DFT results

compound & symmetry & theory & remark & electron effective mass m* [mₑ] \\
\hline
MnCd₂I₆ & No. 162 & LDA & doubtful & 1.20 \\
Ba₂SiGeSe₆ & No. 5 & r2SCAN+rVV10 & - & 0.48 \\